NbFe4 [I4/mmm] was studied in DFT-r2SCAN, where its density of states within about 0.2 eV of the Fermi level equals 0.706 states/eV per atom, its spin polarisation near the Fermi level equals -31.45 % and its largest spin moment on one atom equals 2.837 μB.
tetragonal ordered GeS0.2Se0.4Te0.4 [I4mm] was studied in DFT-HSE06, where its theoretical smallest direct gap equals 0.712 eV.
Within DFT-PBEsol, hexagonal Ru2Co [P-62m] is found to have a resistivity at 300 K of 25 μΩ cm.
Within DFT (LDA), orthorhombic Ta6MoRh [Cmmm] is found to have a formation energy of -0.2 eV per atom.
Within DFT-r2SCAN, tetragonal ordered Zn0.5Cd0.5S [P4/mmm] is found to have a density of states within about 0.4 eV of the Fermi level of 0.169 states/eV per atom and a highest zone-centre vibration of the computed cell of 295.0 cm⁻¹.
monoclinic Hg2OS [Cm] was studied in DFT-PBEsol, where its theoretical band gap equals 0.0 eV.
monoclinic ordered CsIn0.5Ga0.5Se2 [C2] was studied in DFT-r2SCAN, where its mean electron effective mass equals 0.31 electron masses.
Within DFT-r2SCAN, hexagonal MoN2 [P63/mmc] (uniaxial strain ε = +0.8% along [1-100]) is found to have an energy relative to the unstrained cell of 0.777 meV/atom and a uniaxial stress, positive in tension of 3.576 GPa.